First-principles data

Y-Pd-Al compound Y₁₂Pd₆Al (Im-3) by r2SCAN -> DOS at EF 0.78 per eV per atom
Ca-Pd-Ag compound Ca₆PdAg₅ (Cmmm) by r2SCAN -> DOS at EF 0.72 per eV per atom